Q: What does QSGW give for CsSbS2 (P21/c, no. 14) (at the r2SCAN+rVV10 geometry)?
A: The calculated band gap is 3.6 eV.

Q: What does evGW0 give for Ba2B6O9(OH)4 (P21, no. 4) (r2SCAN-optimized structure)?
A: The calculated least direct gap is 9.04 eV.